the Ho₂TeSe₂ (010) surface in #71 was studied in r2SCAN+rVV10, where its surface energy σ equals 0.53 J m-2.
the gamma-Nb₅Si₃ (101̄1) surface was studied in DFT-PBEsol, where its surface energy σ equals 2.52 J m-2.
Within DFT-r2SCAN, the (011) surface of Ti2N in Cmcm is found to have a surface energy σ of 2.10 J m-2.
Within DFT-r2SCAN, the AlMnFe₂ (100) surface in #139 is found to have a surface energy σ of 1.94 J m-2.
The (10-11) surface of Pd2SbPo in P-6m2 was studied in r2SCAN+rVV10, where its surface energy σ equals 0.70 J m-2.
Within DFT-r2SCAN, the Cu₈ZrMg₃ (0001) surface in #156 is found to have a surface energy σ of 1.40 J m-2.
Within DFT-r2SCAN, the AlAu₄Cu₅ (100) surface in #83 is found to have a surface energy σ of 1.28 J m-2.
the Pd₇Mn₃ (110) surface in #12 was studied in DFT-r2SCAN, where its surface energy σ equals 1.76 J m-2.
Within r2SCAN+U, the MgFe₂Ti₂SnP₆O₂₄ (21̄1̄6) surface in #146 (remark: perhaps lowered by a distortion) is found to have a surface energy σ of 0.65 J m-2.
the Cd₂Rh₂B (021) surface in #63 was studied in DFT-r2SCAN, where its surface energy σ equals 1.05 J m-2.
The (111) surface of L12 Pd3Sn in Pm-3m was studied in DFT (LDA), where its surface energy σ equals 1.57 J m-2.
Within DFT-r2SCAN, the Pt₂LuSi₂ (103) surface in #139 is found to have a surface energy σ of 1.20 J m-2.
Within DFT-r2SCAN, the In₃Rh₄La₂ (110) surface in #64 is found to have a surface energy σ of 1.11 J m-2.
the Cu₄CaP₂ (0001) surface in #166 was studied in DFT-r2SCAN, where its surface energy σ equals 1.01 J m-2.
the fcc Ca (311) surface was studied in r2SCAN+rVV10, where its surface energy σ equals 0.63 J m-2.
The (100) surface of SmNi2Sb2 in P4/nmm (no spin) was studied in DFT-r2SCAN, where its surface energy σ equals 0.82 J m-2.